Calculated properties

Ag4Al5 [I4/mmm] | HSE06 hybrid DFT (remark: doubtful: it includes the strain energy of another functional's geometry) | formation energy 0.02 eV/atom
ZrSnSe4 [No. 44], nanosheet, 1-layer | rVV10 | formation energy -0.71 eV/atom
Yb2Co3NiSi4 [No. 21] | MACE-MPA-0 (machine-learned potential) | formation energy -0.70 eV/atom
MnFe3Te4 [No. 215] | GGA-PBEsol (remark: not the ground state) | formation energy 0.13 eV/atom
TiTaW [No. 156] | vdW-DF (remark: doubtful: it includes the strain energy of another functional's geometry) | formation energy -0.03 eV/atom
Hf6VAs2 [No. 189] | PET-MAD-S 1.6 (machine-learned potential) | formation energy -0.58 eV/atom
FrLi3S2 [P-3m1] | HSE06 hybrid DFT | formation energy -1.09 eV/atom
Mn4AlSnC2 [No. 187] | DFT-LDA (remark: not the ground state; doubtful: it includes the strain energy of another functional's geometry) | formation energy -0.08 eV/atom
Y2Pt6Al [C2/m] | optB88-vdW (remark: doubtful: it includes the strain energy of another functional's geometry) | formation energy -1.11 eV/atom
Sr2CaTaO6 [No. 12] | GGA-PBEsol | formation energy -2.88 eV/atom
V3Se3S [No. 8] | GGA-PBEsol (remark: doubtful: it relaxed to a cell whose proportions differ from the given one's by over 8%) | formation energy -0.88 eV/atom
Rb2TlTb3S6 [No. 12] | GGA-PBEsol | formation energy -1.76 eV/atom
CaZn3PS2Cl [No. 71] | r2SCAN meta-GGA | formation energy -0.88 eV/atom
Sr2Bi2O2Te3 [No. 12] | r2SCAN meta-GGA | formation energy -1.54 eV/atom
BaPtTe [No. 194] | GGA-PBEsol | formation energy -1.13 eV/atom
Cd5STe3Se [No. 6] | GGA-PBEsol | formation energy -0.43 eV/atom
Pt2NiPdS8 [No. 2] | HSE06+D3(BJ) | formation energy -0.44 eV/atom
Y2SnTe4 [C2/m] | rev-vdW-DF2 (remark: doubtful: it includes the strain energy of another functional's geometry) | formation energy -1.09 eV/atom
Sr4ZnCdGe4O2S12 [P-4] | SevenNet-0 (machine-learned potential) | formation energy -1.26 eV/atom
TaSn2PtSe8 [No. 6] | HSE06+D3(BJ) (remark: doubtful: it includes the strain energy of another functional's geometry) | formation energy -0.49 eV/atom
MgMnAu2 [P4/mmm] | MACE-MPA-0 (machine-learned potential) | formation energy -0.33 eV/atom
TiFeP [No. 189] | MACE-MPA-0 (machine-learned potential) | formation energy -1.05 eV/atom
HfMoSb [No. 139] | TPSS | formation energy -0.33 eV/atom
Cd3Mg3Se5Te [Cm] | HSE06 hybrid DFT | formation energy -1.02 eV/atom
ZrAg4 [No. 87] | r2SCAN meta-GGA | formation energy -0.02 eV/atom
Ba2In2O5 [No. 12] | DFT-LDA (remark: doubtful: it includes the strain energy of another functional's geometry) | formation energy -2.28 eV/atom
Cu4MnTe4 [I-42m] | PET-OMat-S (machine-learned potential) | formation energy -0.09 eV/atom
Zr3Nb2MoN6 [No. 187] | GGA-PBEsol | formation energy -1.40 eV/atom
Co4Pt5Ni4 [No. 87] | r2SCAN meta-GGA (remark: doubtful: it includes the strain energy of another functional's geometry) | formation energy -0.09 eV/atom
Rb2CuAuI6 [I4/mmm] | PET-OMat-S (machine-learned potential) | formation energy -0.79 eV/atom
MgCd2Cl6 [No. 12] | r2SCAN+D4 (remark: doubtful: it includes the strain energy of another functional's geometry) | formation energy -1.65 eV/atom
CaZnOS [No. 186] | r2SCAN meta-GGA | formation energy -2.10 eV/atom